Calculated properties

compound, space group, case, functional, remark, result
Sr4Ga6O12Te, I-43m, -, r2SCAN, -, crystal density 4.06 g/cm^3; decomposition energy ΔEd (compound minus competing phases) 33 meV per atom; cohesive energy per atom 5.02 eV/atom
Hf7MoO16, P1, -, r2SCAN, -, bulk modulus B0 230 GPa
α-MgSO4, -, -, HSE06, -, computed minimum direct band gap 7.98 eV
orthorhombic Ca2MgPt2, #71, -, r2SCAN, -, average volume per atom 21.9 A^3/atom
orthorhombic SmNbN2, #62, "neutral N vacancy, N-rich growth conditions", r2SCAN, -, formation energy E_f 3.14 eV
monoclinic Pr15InI16O80, #5, -, r2SCAN, -, average volume per atom 14.7 A^3/atom
hexagonal Cr3N, #182, -, PBEsol, -, crystal density 7.14 g/cm^3; decomposition energy ΔEd (compound minus competing phases) 28 meV per atom; DOS(EF) 0.90 per eV per atom
Er3Zn7Ga4, C2/m, (100) surface, r2SCAN, -, electron work function 3.67 eV
cubic double perovskite Sr2CrReO6, -, -, r2SCAN, -, heat of formation -2.61 eV/atom
Ca2Pd3, Immm, (011) surface, r2SCAN, -, electron work function 2.94 eV
cubic Sc2CoZn, #225, -, r2SCAN, -, crystal density 5.19 g/cm^3; decomposition energy ΔEd (compound minus competing phases) 48 meV per atom; cohesive energy per atom 3.89 eV/atom; DOS(EF) 0.53 per eV per atom
tetragonal Cd3ZnSe4, #121, (001) facet, r2SCAN+rVV10, -, surface energy per unit area 0.62 J/m2
diamond cubic Si, -, Ni at a substitutional site, "the study of a defect (r2SCAN, against HSE06's band edges)", -, mid-gap defect formation energy in the most favourable chemical-potential limit 2.65 eV
orthorhombic Sr2Ni9Zn, #65, -, r2SCAN, -, net spin moment 0.32 μB/atom
tetragonal Mg3Rh3Ga, #107, (001) facet, RPBE, -, RPBE adsorption energy of Cl -1.69 eV
rhombohedral In6SnBr8, #148, -, r2SCAN+rVV10, -, computed band gap 2.43 eV
tetragonal BaPd2As2, #139, (114) facet, r2SCAN, -, surface energy per unit area 0.73 J/m2
tetragonal TaMoN, #129, (001) facet, r2SCAN, "on (001), O next to Ta, H to N and Ta", energy barrier for H2O dissociation from the molecularly adsorbed state (r²SCAN) 0.46 eV; H2O dissociation TS energy (r2SCAN) -0.242 eV
tetragonal LiZnPS4, #82, -, an optimally tuned hybrid (PBE-based), -, tuned short-range exact-exchange mixing parameter 32.8 %; quadratic spread of the Wannier function used to tune the functional 1.88 Å²
tetragonal KAgSn3, #107, -, r2SCAN, -, average volume per atom 28.8 A^3/atom
monoclinic TiGa15Bi8P8, #5, (021) facet, r2SCAN+rVV10, -, surface energy per unit area 0.74 J/m2
hexagonal Y2In, #194, (112) facet, r2SCAN, -, surface energy per unit area 1.13 J/m2
tetragonal Cu3Ag2, #129, -, r2SCAN, -, computed band gap 0.00 eV
trigonal In2Se3, #164, -, HSE06 with spin-orbit coupling, -, "HSE06 band gap including spin–orbit coupling 0.60 eV; signed inversion gap at the HSE06 level (positive if normal, negative if inverted) 1.13 eV"